compound  symmetry  theory  average volume per atom [Å³/atom]
W2RuC  P-3m1  r²SCAN  12.6
AlGe  R-3m  r²SCAN  23.9
Bi2CrSbS6  P2_1/m  r2SCAN+rVV10  23.5
Sr2C3  C2/m  r2SCAN+rVV10  17.2